Calculated properties

The reaction butanal → C4H8O(H)* (in which the surface's Si-H bond parts, with what it took from the surface in brackets) on H-capped silicon (100)-(2×1) surface, one H on each atom of the dimers (1.18 nm² cell, gas at 10 Pa) was studied in transition-state theory on r2SCAN+rVV10 (remark: this method missed its lab check on sticking probabilities; with estimated vibrations), where its log10 A (s⁻¹), reaction from the adsorbed state, 250 °C equals 11.3 and its common logarithm of the forward reaction rate coefficient (per second, from the adsorbed state) at 250 °C equals 0.3.